Computed values

hydroxylated α-Al2O3(0001), with 15.3 bridging OH per nm², surface O atom (bonded to 2 Al, and to Hf of the adsorbate; accepting an H bond from O; 0.1 Å above the adsorbate-free surface's top heavy atom) beside the adsorbed product of the step O-H* + Hf(MeCp)2Me(OMe) → O-Hf(MeCp)2(OMe)* + CH4, coverage 0.73 per nm² | HSE06 ΔSCF on r2SCAN+rVV10 geometries (remark: its lab check passed, but had no case like this; the product may have lower forms) | O 1s core-electron binding energy (CEBE) from the adsorbate-free substrate's vacuum level on a scale anchored to one measured line 533.43 eV | O 1s chemical shift referenced to the substrate's own O 1s line -0.72 eV
gaseous Al(dmap)I2, 10 Pa in 100 Pa of N2, dmap: 1-dimethylamino-2-propoxide | unimolecular rate theory on ωB97M-V//PBE0-D3(BJ) (remark: this method missed its lab check on main-group rates) | log10(total rate constant/s⁻¹) for single-step unimolecular thermal decomposition at 100 °C -22.6 | log10(total rate constant/s⁻¹) for single-step unimolecular thermal decomposition at 200 °C -14.8 | log10(total rate constant/s⁻¹) for single-step unimolecular thermal decomposition at 300 °C -9.6 | log10(total rate constant/s⁻¹) for single-step unimolecular thermal decomposition at 400 °C -5.6 | decomposition temperature at a total one-step unimolecular rate of 0.01 s⁻¹ 515 °C
bond scission in Si3H8* yielding SiH3SiH2SiH2* + H* on hexagonal MoSi2(10-11) terminated by Si atoms | harmonic transition-state theory on optB88-vdW//rev-vdW-DF2 (remark: the same calculation in rev-vdW-DF2 missed its lab check on barriers; the saddle has no imaginary mode on a rigid slab; the saddle is mainly another motion than the bond's breaking) | log10 of the forward rate constant in s⁻¹ at 200 °C 8.7 | log10 of the forward rate constant in s⁻¹ at 300 °C 9.2 | log10 of the forward rate constant in s⁻¹ at 400 °C 9.6 | log10 of the fraction of gas-phase collisions with the surface that lead to reaction at 300 °C -1.9
polar orthorhombic (Pca21) ZrO2 with Al on 12.5% of the cation sites, Si on 6.25% of the cation sites and compensating vacancies on 3.12% of the O sites, stress-free, one quasi-random Zr26Al4Si2O62 cell | DFT (r2SCAN) (remark: not checked against measurements; the polar phase is strongly distorted) | calculated band gap (counting any defect levels) 3.9 eV
disordered RuO2 layer on Ru(0001), with 3.8 OH per nm² (a model of ruthenium's native oxide), reaction O-H* + MoOCl4 → O-MoOCl3* + HCl, 1.57 nm² cell | optB88-vdW//r2SCAN+rVV10 (remark: not checked against measurements; its electronic state is in doubt; one patch of a glass that a learned potential made; other bonds change too) | ΔE, separated reactants → adsorbed products -1.72 eV | energy of the separated products relative to the separated reactants -1.20 eV | energy required to desorb the gaseous product 0.52 eV
the reaction SiCl3CH3* → SiCl2CH3* + Cl* on Ni-terminated δ-Ni2Si(100) (axes b < a < c) | harmonic transition-state theory on RPBE//rev-vdW-DF2 | log10 of the forward rate constant in s⁻¹ at 200 °C 5.3 | log10 of the forward rate constant in s⁻¹ at 300 °C 6.5 | log10 of the forward rate constant in s⁻¹ at 400 °C 7.4 | log₁₀(k_−1/s⁻¹), reverse step, per site with θ = 1 for each reacting adsorbate, T = 300 °C 0.7 | log10 of the fraction of gas-phase collisions with the surface that lead to reaction at 300 °C -10.3
P42/nmc tetragonal HfO2 containing 6.25% cerium on the metal sites, epitaxially strained to the (001) plane of the polar phase at -3% biaxial strain, in its own lowest-energy orientation, single Hf30Ce2O64 SQS | DFT-LDA (remark: not checked against measurements) | calculated band gap (counting any defect levels) 2.5 eV
N diffusion into the Mo(110) surface, initial state: most stable surface site, final state: most stable subsurface site down to 2.15 Å, moving atom: the most weakly adsorbed of 3 N per cell (5.3 nm⁻²), others remain adsorbed | rev-vdW-DF2 + harmonic transition-state theory (remark: not checked against measurements) | decadic logarithm of the 200 °C rate coefficient in s⁻¹ -9.3 | decadic logarithm of the 300 °C rate coefficient in s⁻¹ -5.4 | decadic logarithm of the 400 °C rate coefficient in s⁻¹ -2.7